{"compound": "Si8Ge5CSn2", "space_group": "Pm, monoclinic", "method": "PET-OMat-S (machine-learned potential)", "volume [Å³ per atom]": 21.5}
{"compound": "MgCd4Te5 (magnesium cadmium telluride)", "space_group": "R3m, rhombohedral", "method": "SG4", "computed E_gap [eV]": 0.85}
{"compound": "HfAsP", "space_group": "P4/nmm, tetragonal", "system": "(100) slab, 7.2 Å thick film", "method": "r²SCAN+SOC", "remark": "doubtful: it includes the strain energy of another functional's geometry", "surface energy [J m⁻²]": 1.48}
{"compound": "TiNi2Cu intermetallic", "space_group": "Pmmn, orthorhombic", "system": "(100) slab, 6.3 Å thick film", "method": "PBEsol", "E_vac − EF [eV]": 4.67}
{"compound": "Na4LiI5 (sodium lithium iodide)", "space_group": "Immm, orthorhombic", "system": "(100) slab, 6.7 Å thick film", "method": "HSE06", "computed smallest direct gap [eV]": 3.927}
{"compound": "Hf2VC3 (hafnium vanadium carbide)", "space_group": "I4/mmm, tetragonal", "system": "point defect B_C (next to 2 Hf and 4 V), site fraction 1/15", "method": "r2SCAN", "substitution energy [eV]": 0.19}
{"compound": "NaNbRhIn intermetallic", "space_group": "F-43m, cubic", "method": "SevenNet-l3i5 (machine-learned potential)", "volume [Å³ per atom]": 17.6}
{"compound": "Hf3Zr4CN6", "space_group": "P1, triclinic", "system": "neutral point defect v_Hf (site 1 of 3), vs. pure elements, 28 atoms/cell", "method": "TPSS", "remark": "doubtful: it includes the strain energy of another functional's geometry", "formation energy E_f [eV]": 3.09}
{"compound": "PbVAsO6", "space_group": "P312", "system": "neutral O vacancy, 27-atom cell, from the pure elements", "method": "HSE06", "remark": "doubtful: it includes the strain energy of another functional's geometry", "formation energy E_f [eV]": 0.68}
{"compound": "BaMgAuAg intermetallic", "space_group": "R3m, rhombohedral", "system": "(11-20) slab, 7.1 Å thick film", "method": "PBEsol", "surface energy [J m⁻²]": 0.71}
{"compound": "SnPb3Se4", "space_group": "Cm", "method": "r²SCAN-L", "remark": "doubtful: it includes the strain energy of another functional's geometry", "E_form [eV per atom]": -0.60}
{"compound": "BaCuZnAl intermetallic", "space_group": "R3m, rhombohedral", "system": "neutral point defect v_Cu, 32-site supercell", "method": "r2SCAN", "avg. 1NN radial relaxation around the defect (+ outward, − inward) [Å]": 0.020, "maximum host-atom displacement [Å]": 0.192}